Computed values

We ran r2SCAN+rVV10 on the reaction N(surface) + 3/2 F2(g) → 3 F(surface) + 1/2 N2(g) on initially bare NbN(100), after replacing 5.2 N per nm² by 3 F each (0.78 nm² cell) (remark: not checked against measurements; a rebuilt layer, which a real surface needn't reach; the slab may be too thin) and found that its avg. reaction energy, zero to current coverage is -10.67 eV.
When an O atom (bonded to 2 Ga and 1 Zn; 3.23 Å from the defect) at an O vacancy (charge +2; the missing O was bonded to 3 Ga; nearest metals Ga at 1.9 Å, Ga at 2.8 Å, Ga at 2.9 Å, Ga at 3.1 Å and Ga at 3.6 Å) in amorphous Ga-Zn oxide (Ga:Zn = 5:1) is calculated with r²SCAN (remark: not checked against measurements; a learned potential made the glass; includes a lasting rearrangement of the glass; without the cell's charged background, about 0.2 eV higher per unit of positive charge; with the core hole its sign may differ), the initial-state oxygen 1s core-electron binding energy minus its mean value in the film without defects is 0.13 eV and the initial-state oxygen 1s core-electron binding energy minus that of the same atom without the defect is -0.17 eV.
When a substitutional Pt impurity at the B site in BN (F-43m, cubic) is calculated with r²SCAN (remark: the spin is unsure), the m_loc(Pt), q = +2, PAW-sphere projection is 0.42 Bohr magnetons, the m_loc(Pt), q = 0, PAW-sphere projection is 1.33 Bohr magnetons, the m_loc(Pt), q = -1, PAW-sphere projection is 0.92 Bohr magnetons and the m_loc(Pt), q = -2, PAW-sphere projection is 0.47 Bohr magnetons.
When pyridine adsorbed on Ge(100)-(2×1), with one SH and one H on each dimer, and every SH on the same side of the row (coverage 0.78 per nm², reacted: C5H6N (with H from the surface, unbound)) is calculated with ωB97M-V//r2SCAN+rVV10 (remark: not checked against measurements; other products may be lower), the reactive chemisorption energy, gas-phase reference (negative = exothermic) is -0.60 eV.
We ran PBE0-D3(BJ) on r2SCAN+rVV10 geometries on the reaction Si-CH3 + H2S → Si-SH + CH4 of one molecule with one Si-CH3 bond in hydrogenated amorphous silicon carbide (SiC:H) with 42% H (modelled as Si40C44H60) (lowest found in a search over such bonds) (remark: the same calculation in r2SCAN+rVV10 missed its lab check on reaction energies; the glass is a bond-switching model) and found that its E(reacted glass) + E(gas-phase by-product) − E(pristine glass) − E(gas-phase reactant) is -1.01 eV.
We ran r2SCAN on HSE06 geometries on a substitutional Re impurity at the Si site in beta-Si₃N₄ (charge +2, spin 1/2, about Cs symmetry, nucleus: Si with 4 N at 1.71 to 1.79 Å, 3.17 Å from the atom with the most spin) (remark: the isotropic part lacks core polarization) and found that its isotropic HFCC of ²⁹Si is -17.5 MHz and its A_dip(²⁹Si) (A∥ = A_iso + 2A_dip) is -2.04 MHz.
We ran harmonic transition-state theory on RPBE//rev-vdW-DF2 on the reaction SiH3Cl* → SiH3* + Cl* on Si-terminated MnP-type RhSi(011) (axes b < a < c) precovered with 4.4 CH2CHCH2 per nm² (cell cross-section 1.58 nm^2) (remark: an adsorbed state may be short-lived; the layer rearranges into a higher form than its reference, and a lower one may exist; the path may rise further; only an estimate, as no saddle converged; the reactant is unbound in this method, so this means little) and found that its log10 k_fwd (s⁻¹) at 200 °C is -10.9, its log10 k_fwd (s⁻¹) at 300 °C is -7.0 and its log10 k_fwd (s⁻¹) at 400 °C is -4.3.
We ran r2SCAN+rVV10 on the etch step (*Si)2(*SiH)SiCl + Cl(g) → (*Si)(*SiH)SiCl2 + *Si• (Cl• breaking the Si-Si back bond) on Si(100)-(2×1) passivated with one H per dimer atom (two per dimer) (1.18 nm^2 surface supercell) (remark: not checked against measurements; without the halogen atom's spin-orbit coupling) and found that its ΔE_rxn (separated reactants → product) is -1.64 eV.
When the reaction CH3OH* → CH3O* + H* on Mo(110) precovered with 8.0 O per nm² (1.12 nm² cell) is calculated with RPBE//rev-vdW-DF2 (remark: any barrier to entering the layer is left out), the transition-state energy referenced to the vapour-phase reactant is 0.56 eV.
When a W interstitial defect in Ga₃AlP₄ (P-43m, cubic) (ordered alloy) is calculated with DD-RSH-CAM, the W–Ga nearest-neighbour bond length for charge +3 is 2.63 angstrom, the W–Ga nearest-neighbour bond length for charge +2 is 2.57 angstrom, the W–Al nearest-neighbour bond length for charge +1 is 2.57 angstrom and the W–Ga nearest-neighbour bond length for charge 0 is 2.54 angstrom.
When the reaction Hf-O + CH3OH → Hf-OCH3 + H-O of one molecule with one Hf-O bond in amorphous HfSiO₄ network (for a single site chosen for its low-energy transition state, bond length 1.98 Å, the Hf under attack bound to 6 O and the departing O to 1 Si and 1 Hf at 142° to that bond) is calculated with r2SCAN+rVV10 (remark: a learned potential made the glass), the computed band gap at Γ of the host cell before the molecule is added is 4.79 eV and the computed Γ-point electronic gap of the cell in the initial state (molecule in place, not yet reacted) is 4.86 eV.
When Nb at the Σ5 (001) twist grain boundary in fcc Rh (substituting on the most compressed Rh site, one solute atom per 0.72 nm²) is calculated with r²SCAN (remark: this method missed its lab check), the impurity segregation energy with respect to the substitutional position in bulk Rh (negative = attractive) is 0.08 eV.
We ran RPBE on r2SCAN geometries on Bi migration by the vacancy mechanism in CoSi2 (Fm-3m) (on Si's site, paired with a vacancy of Si) (remark: the same calculation in r2SCAN missed its lab check) and found that its activation energy of diffusion at a fixed vacancy concentration is 0.38 eV.
When CH₃CH₂CH₂(a) → CH₃CHCH₂(a) + H(a) on RuAl(110)-Al/Ru is calculated with RPBE//rev-vdW-DF2, the energy barrier for the surface reaction from the adsorbed initial state is 0.11 eV.
When an ordered monolayer of the phosphonic acid C6H7O3P (R-PO(OH)2 → RPO3H* + H*, R = phenyl, H* on a surface anion) on clean (1-102) facet of α-phase Al₂O₃ (surface density 4.11 molecules per nm², 2 in each cell) is calculated with rev-vdW-DF2 (remark: protons moved, so the layer isn't quite the equation's product), the ⟨N_bonds⟩ (molecule–surface) is 2 per molecule and the average O(molecule)–Al(surface) bond distance is 1.85 angstrom.
We ran r2SCAN ΔSCF on r2SCAN+rVV10 geometries on a Cl atom (bonded to Si; accepting an H bond from O) of intact adsorbed SiMe2Cl2 on hydroxylated monoclinic HfO₂(-111) surface (2.3 terminal OH/nm², 2.3 bridging OH/nm²) (at a coverage of 0.76/nm²) (remark: its lab check passed, but had no case like this; partly dissociated, with a bond stretched by over 18%; at best metastable, as a reacted form is lower) and found that its BE(Cl 2p3/2) relative to E_vac of the surface prior to adsorption (single-line experimental calibration) is 204.12 eV.
We ran HSE06 on a complex of a substitutional F impurity at the C site and a substitutional Sc impurity at the Si site in 4H-SiC (4H polytype, charge -1, spin 1/2, on the hexagonal site of Si and the quasi-cubic site of C, about Cs symmetry, nucleus: Si with 4 C at 1.88 to 1.90 Å, 5.18 Å from the atom with the most spin, mean of 2 alike) and found that its spin density integrated over the atom's Voronoi cell is 0.020 electrons, its N_s↑ − N_s↓ in the atom's PAW sphere is 0.003 electrons, its N_p↑ − N_p↓ in the atom's PAW sphere is 0.005 electrons and its d-orbital spin population in the atom's PAW sphere is 0.004 electrons.
We ran optB88-vdW//rev-vdW-DF2 on SiHCl₃ adsorbed on the CH₃-precovered, Si-terminated C54-TiSi₂(111) surface (8.8 CH₃/nm²) (cell cross-section 1.36 nm^2) (remark: the same calculation in rev-vdW-DF2 missed its lab check on clean surfaces; the surface itself rearranges; a pose with a barely broken bond is lower; an adsorbed state may be short-lived; may include a further rebuilding of the surface) and found that its coverage-induced change in adsorption energy from the clean surface (positive if weaker) is -0.03 eV.
We ran LAK on r2SCAN geometries on an O atom (bonded to 2 In and 1 Zn at 1.90 to 2.23 Å) in a-In–Ga–Zn–O with cation ratio In:Ga:Zn = 2:3:1 (defect-free, melt-quenched sample 5) (remark: such values missed their lab check; a learned potential made the glass; the sign means little, as η is near 1) and found that its ¹⁷O quadrupole coupling C_Q (eQV_zz/h) is -0.80 MHz.
We ran LAK on r2SCAN geometries on an O atom (bonded to 2 In and 1 Ga; 3.67 Å from the defect) at interstitial H (charge -1; as a hydroxyl; nearest metals Zn at 2.4 Å, In at 2.6 Å, In at 2.7 Å, Ga at 2.9 Å and Zn at 2.9 Å) in a-In–Ga–Zn–O with cation ratio In:Ga:Zn = 1:1:2 (remark: such values missed their lab check; a learned potential made the glass; it may ionize in a larger cell; metals trap two of the electrons, and in HSE06 such forms are almost never as stable as charge +1; includes a lasting rearrangement of the glass) and found that its ¹⁷O quadrupole coupling C_Q (eQV_zz/h) is 3.36 MHz.
We ran rev-vdW-DF2 on Si₂H₆* dissociation to SiH₃SiH₂* + H* on the (112) face of Si-terminated tetragonal MoSi₂ carrying 1.8 C₆H₆ per nm² (cell cross-section 1.65 nm^2) (remark: DFT didn't follow the whole path) and found that its silicon-hydrogen distance in the activated complex (bond being broken) is 1.59 angstrom, its transition-state imaginary-mode wavenumber with immobile slab atoms, sign dropped is 185 cm^-1, its total net Bader charge of the adsorbed species in the TS geometry is -0.23 e and its zero-point energy correction to the forward activation energy is -0.08 eV.
When an ordered monolayer of the carboxylic acid C7H5F9O2 (R-COOH → RCOO* + H*, R = 1H,1H,2H,2H-perfluorohexyl, H* on a surface anion) on clean rutile SnO₂(110) (surface density 3.11 molecules per nm², 2 in each cell) is calculated with rev-vdW-DF2 (remark: this kind of calculation missed its lab check; sensitive to the slab's thickness; such tilts were far too large), the mean tilt angle θ of the tails relative to the surface normal is 48.5 degrees.
When one HF molecule in amorphous SiO2 of ordinary density, built by bond switching is calculated with PBE0-D3(BJ) on r2SCAN+rVV10 geometries (remark: not checked against measurements; the glass is a bond-switching model), the median activation energy of permeability for 5 model cells (peak of the lowest-barrier path across the glass, gas-phase reference) is 0.07 eV and the median of E_TS − E_min for diffusion over 5 cells (TS: highest point of the easiest path through the glass, min: lowest-energy site) is 0.46 eV.
When an isolated (100)-oriented AlN film with 6 cation layers, taken from the body-centred tetragonal P42/mnm structure (2×1 slab supercell, top and bottom each binding 2 H₂O per 33 Å² cell, (hkl) in the 5.3 × 5.3 × 3.1 Å setting) is calculated with r2SCAN+rVV10 (remark: not checked against measurements), the longitudinal surface stress along the 6.19 Å edge of the surface cell (negative if compressive) is 2.55 N/m, the in-plane surface stress normal to the 6.19 Å lattice vector (positive = tensile) is 3.15 N/m and the shear surface stress abs(f_12) (axis 1 along the 6.19 Å lattice vector) is 0.34 N/m.